Compound & Case & Theory & Remark & Oxygen-17 quadrupolar coupling C_Q [MHz] & η_Q \\
\hline
reduced-density amorphous InGaZnO4 (ρ = 5.24 g cm⁻³) & O atom (bonded to 2 Ga and 1 Zn; 3.00 Å from the defect) at interstitial H (charge -1; as H on metal; nearest metals Ga at 1.6 Å, Ga at 2.5 Å, In at 2.7 Å, Ga at 3.2 Å and Ga at 3.8 Å) & r2SCAN & such values missed their lab check; a learned potential made the glass; usually not the lowest form at this charge & 5.35 & 0.50 \\